First-principles data

trigonal Ba3BiHf2O9 (barium bismuth hafnium oxide) (No. 164) was studied in r2SCAN, where its ratio of bulk to shear moduli (K/G) equals 1.68, its speed of longitudinal sound waves equals 5.73 km/s, its transverse speed of sound equals 3.30 km/s, its Debye sound velocity vD equals 3.67 km/s, its Debye temperature TD equals 440 K and its minimum lattice thermal conductivity κ_min equals 1.1 W m-1 K-1.
Within r2SCAN, orthorhombic Zr3GeN (No. 63) is found to have a V/N of 16.9 Å^3/atom.
monoclinic Ag2OF2 (No. 12) was studied in r2SCAN, where its highest spin moment in any atom-centred sphere equals 0.49 Bohr magnetons.
Within r2SCAN, La3CuGa (P21/m) is found to have an average net Bader charge per La atom of 0.85 e, an average net Bader charge per Cu atom of -1.10 e and an average net Bader charge per Ga atom of -1.43 e.
Within r2SCAN+U, monoclinic KBa2V2F11 (potassium barium vanadium fluoride) (No. 12) is found to have a density-of-states mass of conduction electrons of 15 m₀, an effective density of states for electrons at T = 300 K of 1.5e+21 cm^-3, an energy offset of the next same-spin conduction band of 1.23 eV, a density of states effective mass of holes of 50 m₀, an effective density of states in the valence band at 300 K of 8.9e+21 cm^-3 and a splitting between the top valence band and the next same-spin band of 0.00 eV.
VAgAl2 (P4/mmm) was studied in r2SCAN, where its bare plasma frequency ωpl equals 3.29 eV, its vF,rms equals 4.69 ×10⁵ m/s, its figure of merit ρ0λ equals 22.7 ×10⁻¹⁶ Ω m², its smallest principal plasma frequency equals 2.61 eV, its maximum plasma energy ħω_p equals 3.58 eV and its ρ × λ (best axis) equals 18.6 ×10⁻¹⁶ Ω m².
Within r2SCAN, orthorhombic Rh2ZnB (rhodium zinc boride) (No. 63) is found to have a Rh–B nearest-neighbor distance of 2.16 Å and a Zn–B nearest-neighbor distance of 2.47 Å.
monoclinic RhSbP (No. 14) was studied in r2SCAN + SOC, where its electronic band gap at the r2SCAN+SOC level equals 0.50 eV.
monoclinic SrLa2RhO6 (strontium lanthanum rhodium oxide) (No. 14) was studied in r2SCAN, where its mean atoms-in-molecules (AIM) basin volume for Sr equals 15.3 Å^3, its mean atoms-in-molecules (AIM) basin volume for La equals 18.8 Å^3, its mean atoms-in-molecules (AIM) basin volume for Rh equals 10.9 Å^3 and its mean atoms-in-molecules (AIM) basin volume for O equals 13.5 Å^3.
Ti3PtO (I4/mcm) was studied in r2SCAN, where its Ti 3d electron count per atom (filled states) equals 2.8, its mean energy of the filled titanium 3d states measured from the Fermi level equals -2.17 eV, its Pt 5d electron count per atom (filled states) equals 8.9, its mean energy of the filled platinum 5d states measured from the Fermi level equals -4.11 eV, its O 2p electron count per atom (filled states) equals 4.9 and its mean energy of the filled oxygen 2p states measured from the Fermi level equals -8.10 eV.
Within r2SCAN+U shifted to the HSE06 gap, orthorhombic CoFeCrO4 (cobalt iron chromium oxide) (No. 74) is found to have a long-wavelength refractive index of 2.25, an ε_inf of 5.07, a real refractive index (589 nm) of 2.39, a zero-frequency electronic birefringence Δn(0) of 0.078, a birefringence at a wavelength of 589 nm of 0.098 and an Abbe value of 10.
orthorhombic La-Cu-Au compound LaCu2Au10 (No. 69) was studied in r2SCAN, where its DOS(EF) (with SOC) equals 0.33 per eV per atom.
orthorhombic Ba-La-Ga compound BaLaGa4 (No. 71) was studied in r2SCAN, where its density of states at the Fermi level equals 0.51 per eV per atom.
tetragonal GdPuO4 (gadolinium plutonium oxide) (No. 141) was studied in r2SCAN+U, where its m(Gd) equals 6.87 Bohr magnetons, its m(Pu) equals 3.00 Bohr magnetons and its m(O) equals -0.08 Bohr magnetons.
Within r2SCAN, orthorhombic Pt-Zr-Al compound Pt2ZrAl (No. 62) is found to have an E_f of -1.14 eV per atom.
orthorhombic Ca3Ni4P4 (calcium nickel phosphide) (No. 71) was studied in r2SCAN, where its shear modulus μ equals 59.3 GPa, its E equals 150 GPa, its Poisson ratio (ν) equals 0.27, its crystallographic density Dx equals 4.56 g/cm3, its B equals 106 GPa and its A^U equals 0.22.
Within r2SCAN+rVV10, C16H24Br2O8 (P-1) is found to have a V/N of 9.4 Å^3/atom.
Within r2SCAN, monoclinic BiRuTe (bismuth ruthenium telluride) (No. 14) is found to have a density-of-states mass of conduction electrons of 1.9 m₀, an effective density of states for electrons at T = 300 K of 6.6e+19 cm^-3, a ΔE to next CB of 0.00 eV, a hole effective mass mh* of 0.56 m₀, a density of states effective mass of holes of 0.86 m₀ and an effective density of states in the valence band at 300 K of 2e+19 cm^-3.
orthorhombic Mo-Ir-Zn compound MoIr2Zn2 (No. 65) was studied in r2SCAN, where its resistivity–mean free path product along the worst axis equals 14.0 ×10⁻¹⁶ Ω m².
Hf2Pd2In (P4/mbm) was studied in r2SCAN, where its Hf 5d electron count per atom (filled states) equals 2.9, its mean energy of the filled hafnium 5d states measured from the Fermi level equals -2.67 eV, its Pd 4d electron count per atom (filled states) equals 9.1, its mean energy of the filled palladium 4d states measured from the Fermi level equals -4.13 eV, its In 5s electron count per atom (filled states) equals 1.1 and its mean energy of the filled indium 5s states measured from the Fermi level equals -6.13 eV.
Ag2ScF5 (Pnma) was studied in r2SCAN + SOC, where its electronic band gap at the r2SCAN+SOC level equals 2.24 eV.
Within r2SCAN, orthorhombic K2SbO2(PO4) (No. 62) is found to have a K 3p electron count per atom (filled states) of 6.0, a centroid of the occupied K 3p PDOS (E_VBM = 0) of -11.20 eV, a Sb 5s electron count per atom (filled states) of 0.7, a centroid of the occupied Sb 5s PDOS (E_VBM = 0) of -8.46 eV, a Sb 5p electron count per atom (filled states) of 1.1 and a centroid of the occupied Sb 5p PDOS (E_VBM = 0) of -4.99 eV.
ZrPt8Al2 (Immm) was studied in r2SCAN, where its Zr-site Vzz equals 2.11 ×10²¹ V/m², its asymmetry parameter η of the Zr EFG tensor equals 0.24, its Zr quadrupolar coupling constant CQ (absolute value) equals 8.99 MHz, its highest NQR transition frequency for Zr equals 2.67 MHz, its Al-site Vzz equals 1.60 ×10²¹ V/m² and its asymmetry parameter η of the Al EFG tensor equals 0.85.
tetragonal Fe-Ga-Al compound Fe5GaAl2 (No. 139) was studied in r2SCAN, where its real part of the dielectric function at 633 nm equals -1.6 and its dielectric loss factor ε″ at 633 nm wavelength equals 15.
Within HSE06, Cs2SrCrCl6 (I4/mmm) is found to have a max abs(m) in Cr atomic spheres of 3.46 Bohr magnetons.
Within r2SCAN+rVV10, monoclinic Y3HfSb4 (yttrium hafnium antimonide) (No. 13) is found to have a DOS(EF) (with SOC) of 0.28 per eV per atom.
Within r2SCAN, cubic Ca-Mg-Ag-Zn compound CaMgAgZn (No. 216) is found to have a bare plasma frequency ωpl of 6.45 eV, a vF,rms of 8.24 ×10⁵ m/s and a figure of merit ρ0λ of 10.2 ×10⁻¹⁶ Ω m².
monoclinic Zn2CrWO6 (zinc chromium tungsten oxide) (No. 14) was studied in r2SCAN+U, where its convex hull distance ΔE_hull equals 102 meV per atom and its crystallographic density Dx equals 7.57 g/cm3.
hexagonal Au-In-Al compound Au2InAl2 (No. 194) was studied in r2SCAN, where its V/N equals 19.8 Å^3/atom.
Within r2SCAN + SOC, orthorhombic Cs2CoMnS4 (cesium cobalt manganese sulfide) (No. 70) is found to have a Co orbital moment for magnetization along the b axis of 0.061 Bohr magnetons, a Mn orbital moment for magnetization along the b axis of 0.010 Bohr magnetons, an orbital magnetic moment of cobalt with spins along c of 0.061 Bohr magnetons and an orbital magnetic moment of manganese with spins along c of 0.010 Bohr magnetons.
Within r2SCAN+rVV10, tetragonal SrPtBr4 (strontium platinum bromide) (No. 119) is found to have a Pt 5d electron count per atom (filled states) of 8.8, a centroid of the occupied Pt 5d PDOS (E_VBM = 0) of -1.75 eV, a Br 4p electron count per atom (filled states) of 5.5 and a centroid of the occupied Br 4p PDOS (E_VBM = 0) of -2.60 eV.
Within r2SCAN+rVV10, triclinic C12H34Gd2N2O26P4 (No. 2) is found to have an elastic stiffness constant C24 of -4.8 GPa, an elastic stiffness constant C25 of 0.4 GPa, an elastic stiffness constant C26 of -7.2 GPa, an elastic stiffness constant C34 of 5.3 GPa, an elastic stiffness constant C35 of 7.5 GPa and an elastic stiffness constant C36 of 1.1 GPa.